the 180° domain wall on (100) in polar orthorhombic (Pca21) ZrO2, with the tetragonal pattern kept and the polar layers in register, strained across the polar axis by +3% along a and 0% along b by HSE06 on r²SCAN+rVV10 geometries (remark: not checked against measurements) => wall energy 144.1 mJ/m², barrier for the whole wall to move one step (with oxygen staying in its cation tetrahedron) 73.1 mJ/m²
gas-phase fragmentation of precursor ion MnH(CO)₄⁺ to product ion MnH(CO)₃⁺ and neutral CO by ωB97M-V//ωB97X-D3(BJ) (remark: not checked against measurements; far from the other functionals; a ground state's spin is unsure) => dissociation energy at 0 K 0.39 eV
wurtzite ZnO, P_Zn, defect charge +3, conc. 1E20 cm-3, w/o free-carrier scattering, directional avg. by HSE06 (partly with r²SCAN force constants) + T-matrix and Boltzmann transport (remark: the same calculation in r2SCAN missed its lab check on dopants that give free carriers; the defect's scattering is probably a little low) => lattice thermal conductivity at 200 K 33.5 W/(m K), lattice thermal conductivity at 400 K 18.7 W/(m K), lattice thermal conductivity at 600 K 13.2 W/(m K)
methylated amorphous SiO2 (a model of SiOCH), with 2.8 Si-CH3 and 1.4 OH per nm², bis(2,4-dimethylpentadienyl)ruthenium adsorbed on a full inhibitor layer of bis(dimethylamino)dimethylsilane (bound by SiMe2(NMe2)2 + H* → SiC4H12N* + C2H7N; 0.7 per nm²), 1.45 nm² cell by transition-state theory on rev-vdW-DF2//r²SCAN+rVV10 (remark: not checked against measurements; one patch of a glass that a learned potential made; the slab may have a lower form; with estimated vibrations) => log10 of the rate constant of molecular desorption in s⁻¹ (150 °C) 12.5
wz-AlN with La on 25% of all cation sites, ordered into alternate cation layers along c, no external stress, supercell composition Al₃₆La₁₂N₄₈ by DFT (LDA) (remark: not checked against measurements) => lattice constant a 3.282 Å, lattice constant c 5.332 Å
e + FeH(CO) → H + Fe(CO)+ + 2e (dissociative ionization, gas phase) by ωB97M-V//ωB97X-D3(BJ) (remark: not checked against measurements) => thermochemical threshold energy at 0 K 9.58 eV
gaseous Os(OH)⁻, quintet, anion of: hydroxoosmium by ωB97X-D3(BJ) => zero-point energy 0.306 eV
aqueous [Ti(H₃SiO₄)(OH)₂(H₂O)₃]⁺ ion, distorted octahedral, singlet, ligand bound by 1 O, protonated at O ×3; ligand, in any protonation state: silicate by B3LYP-D4/C-PCM with no outer waters => highest harmonic wavenumber 3827 cm-1
gas-phase dissociative electron attachment e⁻ + MoCpCl(CO) → MoCl(CO) + Cp⁻ by r²SCAN-D4//ωB97X-D3(BJ) (remark: not checked against measurements) => thermochemical threshold energy at 0 K 1.99 eV
interstitial H in amorphous InGaZnO4 of low density (5.53 g/cm³), 168-atom sample no. 7, Fermi level at the conduction band minimum, against ½H2 by HISS (remark: a learned potential made the glass; not checked against measurements; includes a lasting rearrangement of the glass) => formation energy at the most stable site (charge -1, as a hydroxyl beside two trapped electrons) -0.69 eV
two-atom system of uncharged B and Ni in free space, lowest-energy state found, with respect to the isolated atoms by scalar-relativistic PBE0 (remark: not checked against measurements) => interaction energy (0.35 Å apart) 789.1 eV, interaction energy (0.4 Å apart) 564.0 eV, interaction energy (0.45 Å apart) 411.5 eV, interaction energy (0.5 Å apart) 301.8 eV, interaction energy (0.6 Å apart) 162.2 eV, interaction energy (0.7 Å apart) 86.54 eV
V_O near the HfO₂/Si(001) interface, lower Si(001)/a-HfO₂ interface (interface 2), 3.2 Å into the a-HfO₂, site bonded to 3 Hf by HISS (remark: one site in one model; shallow levels aren't counted; a lower structure may be missing) => stable charge with the Fermi level at the VBM of Si 2 e, stable charge with the Fermi level at the CBM of Si 0.00 e
In₀.₅Ga₀.₅As coherently grown on (001)-oriented InP, P atom (bonded to 4 In at 2.55 to 2.56 Å; 8.2 Å into the InP from the interface) in a stack by HSE06 ΔSCF (remark: atoms' shifts narrowly missed their lab check; one small model of the interface; the alloy is an ordered stand-in) => core-level P 2p binding-energy shift (relative to the mean line inside the InP) 0.00 eV
distorted cubic TaN(100) without adsorbates, surface Ta atom (bonded to 5 N, and to O of the adsorbate; 0.6 Å below the adsorbate-free surface's top heavy atom) beside intact adsorbed H2O2, coverage = 0.65/nm2 by PBEsol ΔSCF on r²SCAN+rVV10 geometries (remark: its lab check passed, but had no case like this; the thin slab distorts; the surface is metastable, as it has a lower form; the slab is probably too thin, so it may be 0.4 eV off; at best metastable, as a reacted form is lower) => core-level Ta 4f7/2 binding-energy shift (relative to the substrate's own line) -0.18 eV
Ru(0001) with a quarter monolayer of atomic oxygen adsorbed at hcp hollows in a (2×2) arrangement, Br atom (in Br2Si; bonded to Si) of reacted SiBr4 (split into Br2Si (on O and Ru) and 2 × Br (on Ru)), coverage = 0.99/nm2 by r²SCAN on r²SCAN+rVV10 geometries (remark: other products may be lower) => Bader charge of Br (ground state) -0.65 e, Bader charge of Br (with the core hole, counting its charge) -0.01 e, adsorbate's gain of Bader electrons with the core hole (which overstates the charge transfer) 0.79
pristine Cu(111) compared to a-Ta₂O₅ with a surface OH density of 4.7 per nm², initial uptake of tetrakis(tert-butoxo)hafnium with no inhibitor, at 10 Pa precursor by transition-state theory on r²SCAN+rVV10 (no better than guessing on published processes) (remark: this method missed its lab check on sticking probabilities; first steps on ideal surfaces, not a film's selectivity; one patch of a glass that a learned potential made; the limits are for a further step that takes 1 s or no time; the slab has a lower form; this approach missed its lab check on selectivity; uptake on Ta2O5 may be too high) => lower limit of log10 of the uptake rate on Cu(111) over that on Ta2O5 (350 °C) -3.9, upper limit of log10 of the uptake rate on Cu(111) over that on Ta2O5 (350 °C) -0.2
TS2 for Si–O bond cleavage in SiF₃-OSi(OH)₂F (SiO₂ cluster model) by aqueous OH⁻, 3 further explicit waters, etchant at 1 mol/L, associative path; at this point: 2 H transfers by B3LYP-D4/C-PCM => Si-O distance (bond to the leaving group) 1.643 Å, magnitude of the imaginary frequency 780 cm-1
V_O + H near the interface of a-HfO₂ on a-In₃GaZn₂O₈, depth in a-In₃GaZn₂O₈ = 0.5 Å, relative to interface 1 by DFT-r2SCAN (remark: one site in one model; one charge is only metastable; the passivant doesn't stay bonded at the defect; the same calculation in HSE06 missed its lab check) => transition level above valence band of amorphous In3GaZn2O8 (+3/+2) 1.26 eV
gas-phase ion-pair formation e⁻ + Ti(allyl)Cl3 → Ti(allyl)Cl2⁺ + Cl⁻ + e⁻ by B2GP-PLYP-D3(BJ)//ωB97X-D3(BJ) (remark: not checked against measurements) => thermochemical threshold energy at 0 K 7.63 eV
gaseous WO(OMe), name: methoxooxotungsten by B2GP-PLYP-D3(BJ)//ωB97X-D3(BJ) (remark: not checked against measurements; a ground state's spin is unsure) => adiabatic ionization energy 7.56 eV, adiabatic electron affinity 1.39 eV, anion vertical detachment energy 1.47 eV
reconstructed, F-bearing fluorinated monoclinic HfO₂(-111) after substitution of F for O (0.8 O sites per nm², 2 F per site), removal of one surface atom as HfF4(g), 1.31 nm² surface cell by rev-vdW-DF2//r²SCAN+rVV10 (remark: not checked against measurements; a rebuilt layer, which a real surface needn't reach; an upper bound) => removal energy (at the easiest site found, with any ligands taken from the surface) 2.22 eV
IrH/IrSi(011), Si-terminated, axes b < a < c by rev-vdW-DF2 (remark: this method missed its lab check) => formation energy (against Ir(s) and H2(g)) 0.61 eV
amorphous In-Zn oxide (In:Zn = 1:2), O atom (of a hydroxyl; neighbours Zn at 1.98 Å (which has 4 O), Zn at 2.12 Å (4 O), In at 2.57 Å (6 O); H at 0.973 Å; 0.97 Å from the defect) at interstitial H (charge -1; as a hydroxyl; nearest metals Zn at 2.5 Å, Zn at 2.5 Å, Zn at 2.7 Å, In at 2.9 Å and Zn at 3.1 Å) by LAK on r²SCAN geometries (remark: such values missed their lab check; a learned potential made the glass; it may ionize in a larger cell; metals trap two of the electrons, and in HSE06 such forms are almost never as stable as charge +1; includes a lasting rearrangement of the glass) => quadrupole coupling C_Q of ¹⁷O -6.37 MHz, field-gradient asymmetry η 0.48
gas-phase dissociative ionization e⁻ + MoCp2Cl → MoCp2 + Cl⁺ + 2 e⁻ by PBE0-D3(BJ)//ωB97X-D3(BJ) (remark: not checked against measurements) => thermochemical threshold energy at 0 K 16.43 eV